Computed values

r2SCAN meta-GGA gives tetragonal Li₂EuSiS₄ [I-42m] a Js of 0.51 T.